harmonic transition-state theory on RPBE//rev-vdW-DF2 predicts that the reaction CF3CO* → CF2CO* + F* on Ru(0001) has a log10 of the forward rate constant in s⁻¹ at 200 °C of 3.8, a log10 of the forward rate constant in s⁻¹ at 300 °C of 5.4, a log10 of the forward rate constant in s⁻¹ at 400 °C of 6.5 and a base-10 logarithm of the per-site reverse rate constant in s⁻¹ at 300 °C and unit coverages of 2.8. harmonic transition-state theory on r2SCAN+rVV10//rev-vdW-DF2 predicts that CHC(O)CCO* dissociation into CHC(C)O* and CO* on Ir(211) (remark: the same calculation in rev-vdW-DF2 missed its lab check on barriers) has a log10 of the forward rate constant in s⁻¹ at 200 °C of 7.5, a log10 of the forward rate constant in s⁻¹ at 300 °C of 8.5, a log10 of the forward rate constant in s⁻¹ at 400 °C of 9.3 and a base-10 logarithm of the per-site reverse rate constant in s⁻¹ at 300 °C and unit coverages of -8.7. harmonic transition-state theory on rev-vdW-DF2 gives the reaction of adsorbed IrCl3 with adsorbed H to give adsorbed IrCl2 and HCl on silicon-terminated IrSi(011) (lattice constants b < a < c) (remark: this method missed its lab check on barriers; a bond is so stretched that an adsorbate may be little more than its pieces; a lower path, on which other bonds change too, may exist) a log10 of the forward reaction rate per site in s⁻¹ at unit coverages and 200 °C of 3.0, a log10 of the forward reaction rate per site in s⁻¹ at unit coverages and 300 °C of 4.9 and a log10 of the forward reaction rate per site in s⁻¹ at unit coverages and 400 °C of 6.2. harmonic transition-state theory on optB88-vdW//rev-vdW-DF2 predicts that the cyclo[CH<sub>2</sub>CH<sub>2</sub>CH<sub>2</sub>CH<sub>2</sub>CH<sub>2</sub>](a) → cyclo[CH<sub>2</sub>CH<sub>2</sub>CH<sub>2</sub>CH<sub>2</sub>CH](a) + H(a) step on a NbSi<sub>2</sub>(10-12) slab with Si termination (remark: the same calculation in rev-vdW-DF2 missed its lab check on barriers) has a log10 of the forward rate constant in s⁻¹ at 200 °C of -1.3, a log10 of the forward rate constant in s⁻¹ at 300 °C of 0.9, a log10 of the forward rate constant in s⁻¹ at 400 °C of 2.5, a base-10 logarithm of the per-site reverse rate constant in s⁻¹ at 300 °C and unit coverages of -0.8 and a log10 of the reaction probability per gas-surface collision at 300 °C of -10.4. harmonic transition-state theory on rev-vdW-DF2 predicts that CH<sub>2</sub>OH(ads) → HCHO(ads) + H(ads) on Si-terminated Mo<sub>3</sub>Si(110) (remark: this method missed its lab check on barriers) has a log10 of the forward rate constant in s⁻¹ at 200 °C of 6.5, a log10 of the forward rate constant in s⁻¹ at 300 °C of 7.6, a log10 of the forward rate constant in s⁻¹ at 400 °C of 8.4 and a base-10 logarithm of the per-site reverse rate constant in s⁻¹ at 300 °C and unit coverages of 7.6. harmonic transition-state theory on RPBE//rev-vdW-DF2 predicts that the reaction W(C6H6)2* + O* → W(cyclo[CCHCHCHCHCH])(C6H6)* + OH* on W(110) has a log10 of the forward reaction rate per site in s⁻¹ at unit coverages and 200 °C of -1.1, a log10 of the forward reaction rate per site in s⁻¹ at unit coverages and 300 °C of 1.3, a log10 of the forward reaction rate per site in s⁻¹ at unit coverages and 400 °C of 2.9 and a base-10 logarithm of the per-site reverse rate constant in s⁻¹ at 300 °C and unit coverages of -19.0. harmonic transition-state theory on r2SCAN+rVV10//rev-vdW-DF2 predicts that the dissociation of adsorbed SiH<sub>2</sub>I<sub>2</sub> into adsorbed SiHI<sub>2</sub> and H on O-covered, Si-terminated tetragonal MoSi<sub>2</sub>(112) (12.1 O nm⁻²) (surface cell area 1.24 nm²) (remark: the same calculation in rev-vdW-DF2 missed its lab check on clean surfaces' barriers; the surface itself rearranges; the layer has a lower arrangement that the search missed; may include a further rebuilding of the surface) has a log10 of the forward rate constant in s⁻¹ at 200 °C of 1.3, a log10 of the forward rate constant in s⁻¹ at 300 °C of 3.2, a log10 of the forward rate constant in s⁻¹ at 400 °C of 4.6 and a base-10 logarithm of the per-site reverse rate constant in s⁻¹ at 300 °C and unit coverages of -1.8. harmonic transition-state theory on rev-vdW-DF2 gives the bond-breaking step that turns adsorbed CH<sub>2</sub>CHCH into adsorbed CHCHCH plus hydrogen adatom on Ni/Si-terminated NiSi(111) (remark: this method missed its lab check on barriers) a log10 of the forward rate constant in s⁻¹ at 200 °C of 5.8, a log10 of the forward rate constant in s⁻¹ at 300 °C of 7.1, a log10 of the forward rate constant in s⁻¹ at 400 °C of 8.0 and a base-10 logarithm of the per-site reverse rate constant in s⁻¹ at 300 °C and unit coverages of 3.5.